Calculated properties

PBEsol ΔSCF on r2SCAN+rVV10 geometries predicts that a surface Cu atom (bonded to 9 Cu, and to C of the adsorbate; 0.1 Å above the adsorbate-free surface's top heavy atom; one of 3 alike) beside the adsorbed product of the step SiMe3* → SiMe2* + Me* (earlier: SiMe3(NMe2) dissociates at its bond to NMe2) on bare Cu(111) (coverage 1.14 per nm²) (remark: its lab check passed, but had no case like this; the product may have lower forms) has an E$_{B}$(Cu 2p3/2) (E$_{F}$ = 0, calibrated to one experimental line) of 932.66 eV and a Cu 2p3/2 binding energy shift relative to the substrate peak of -0.15 eV.